compound, symmetry, case, method, result
La5Si3, "P63/mcm, #193", -, r2SCAN, ρ × λ (worst axis) 51.7 ×10⁻¹⁶ Ω m²; spin polarization of the current 15 %
KPt4B4, "I4/m, #87", -, r2SCAN, B NQCC (absolute value) 1.12 MHz; highest-frequency B NQR line 0.637 MHz
InMo6Te6, "C2/m, #12", -, r2SCAN+rVV10, E_f -0.25 eV atom⁻¹
Sr2IrGa7, P-4m2, 193Ir Mössbauer spectrum, r2SCAN, Ir isomer shift relative to Ir metal -0.19 mm/s
Rb3Li2HgF8, "P-3m1, #164", -, r2SCAN, average atomic basin volume of rubidium from Bader analysis 26.0 Å³; average atomic basin volume of lithium from Bader analysis 2.9 Å³; average atomic basin volume of mercury from Bader analysis 15.6 Å³; average atomic basin volume of fluorine from Bader analysis 17.3 Å³
CaCuO2, "Cmcm, #63", -, r2SCAN, C11 136 GPa; C12 53.5 GPa; C13 25.5 GPa; C22 302 GPa; C23 138 GPa; C33 302 GPa
RbAg2BiBr6, "R3, #146", -, r2SCAN+rVV10, electron effective mass for density of states calculations 0.87 m_e; conduction-band effective DOS at 300 K 2e+19 cm^-3; energy distance from the lowest conduction band to the next 0.51 eV; effective mass of holes 1.2 m_e; hole DOS effective mass 4.8 m_e; effective density of states for holes at T = 300 K 2.6e+20 cm^-3
Cs3Hg2Cl2F5, "I4/mmm, #139", -, r2SCAN+rVV10, G 10.1 GPa; Young's modulus 27.4 GPa; Poisson's coefficient ν 0.36; density 5.80 g/cm^3; incompressibility K 33.5 GPa; universal elastic anisotropy index 4.8
LaRhCuGa2, "I-4m2, #119", -, r2SCAN, EFG V_zz (La) -5.39 ×10²¹ V/m²; La quadrupolar asymmetry parameter η_Q 0.00; La NQCC (absolute value) 26.8 MHz; highest-frequency La NQR line 5.75 MHz; EFG V_zz (Cu) 1.16 ×10²¹ V/m²; Cu quadrupolar asymmetry parameter η_Q 0.00
V6O7F5, "P1, #1", -, r2SCAN+U, theoretical min. direct gap 0.68 eV
MgHgZnF6, "P-31c, #163", -, r2SCAN, V/N 12.9 A^3/atom
CsRbHI3, "Cmcm, #63", -, r2SCAN+rVV10, theoretical E_g^dir (with SOC) 3.75 eV
Sc3Ir2Zn, "P4/mmm, #123", -, r2SCAN, Re ε_r at 633 nm wavelength -5.9; imaginary dielectric function ε_2(633 nm) 15
Cu2FeBr6, C2/c, -, r2SCAN+U+rVV10, mean Bader charge on copper atoms 0.68 e; mean Bader charge on iron atoms 1.41 e; mean Bader charge on bromine atoms -0.46 e
PmPdSbO6, "P-31c, #163", -, r2SCAN, shortest Sb–O distance 1.99 Å; shortest Pd–O distance 2.00 Å; shortest Pm–O distance 2.38 Å
LaMgCu, "Pmma, #51", -, r2SCAN, nearest-neighbour Cu–Cu distance 2.61 Å; shortest Mg–Cu distance 2.72 Å; shortest La–Cu distance 3.04 Å